DFT results

Within B3LYP-D4/C-PCM with 12 explicit outer waters, TeOF6²⁻ (aq) (PBPY-7, singlet) is found to have a ⟨d(Te–F)⟩ of 1.998 Å, a mean bond length ⟨Te–O_oxo⟩ of 1.843 Å, a number of H-bonds donated to outer-shell waters of 0.00 and a no. of H-bonds accepted from outer H₂O of 7.